AlGe6VO16 [Pmmm] | r²SCAN+rVV10 | G-modulus: 143 GPa | tensile modulus: 361 GPa
LiPbF₃ [Pm-3m] | r2SCAN meta-GGA | G-modulus: 48 GPa | tensile modulus: 123 GPa
Mg₃TeO₆ [R3] | r2SCAN meta-GGA | G-modulus: 88 GPa | tensile modulus: 220 GPa
HfAuGa [P-6m2] | r2SCAN meta-GGA | G-modulus: 71 GPa | tensile modulus: 182 GPa